## MgLaNi$_2$Ga$_2$ [P-3m1, #164]
hybrid DFT (HSE06) results
remark: doubtful: it includes the strain energy of another functional's geometry
formation energy: -0.51 eV per atom

## Zn$_5$STe$_4$ [Imm2, #44]
DFT (r2SCAN) results
formation energy: -0.62 eV per atom

## InGaSbAs [Pmc2$_1$, #26]
PET-OMat-S (machine-learned potential) results
formation energy: -0.16 eV per atom

## HgMnSSe [Cm]
hybrid DFT (HSE06) results
remark: not the ground state
formation energy: -0.69 eV per atom

## LiGaSn$_2$O$_6$ [R3, #146]
DFT-PBEsol results
formation energy: -1.84 eV per atom

## Ga$_2$PbBr$_6$ [R3, #146]
vdW-DF2 results
formation energy: -1.08 eV per atom

## CoIr$_3$Sb$_4$Te$_4$ [R3, #146]
MS-PBEl results
formation energy: -0.39 eV per atom

## HfAuSn [F-43m, #216]
DFT (r2SCAN) results
formation energy: -0.27 eV per atom

## L12 NbZn3 [Pm-3m]
N12 results
formation energy: -0.15 eV per atom

## Ge3SnTe4 [I-42m]
DFT-PBEsol results
formation energy: 0.12 eV per atom

## PtBaH₄ [Immm, no. 71]
hybrid DFT (HSE06) results
remark: doubtful: it includes the strain energy of another functional's geometry
formation energy: -0.65 eV per atom

## Ru2Pt [P-62m]
DFT (LDA) results
formation energy: 0.06 eV per atom

## Ta$_3$Mo$_5$ [P4mm, #99]
DFT-PBEsol results
formation energy: -0.13 eV per atom

## YAlI$_4$ [C2/m, #12]
rev-vdW-DF2 results
remark: doubtful: it includes the strain energy of another functional's geometry
formation energy: -1.24 eV per atom

## Ba4SbAs3O14 [C2/m]
DFT (r2SCAN) results
formation energy: -2.01 eV per atom

## Zr$_2$WC$_2$ [R3m, #160]
hybrid DFT (HSE06) results
formation energy: -0.64 eV per atom

## Sc$_3$BrCl$_2$I$_6$ [Cm, #8]
r2SCAN+D3(BJ) results
formation energy: -1.70 eV per atom

## Pb$_6$S$_3$SeTe$_2$ [C2/m, #12]
hybrid DFT (HSE06) results
formation energy: -0.52 eV per atom

## RuPdSi2 [P4/mmm]
PET-OMAD-S (machine-learned potential) results
formation energy: -0.47 eV per atom

## BaB$_2$GeO$_6$ [R-3, #148]
MACE-MPA-0 (machine-learned potential) results
formation energy: -2.52 eV per atom

## InGa$_4$As$_5$ [R3m, #160]
DFT-PBEsol results
formation energy: -0.27 eV per atom

## CaIrGa3 [I4mm]
PET-OMat-S (machine-learned potential) results
formation energy: -0.47 eV per atom

## MgYAgAu [I4/mmm, #139]
DFT-PBEsol results
formation energy: -0.51 eV per atom

## Mg$_6$IrRh$_2$ [P-3m1, #164]
DFT-PBEsol results
formation energy: -0.28 eV per atom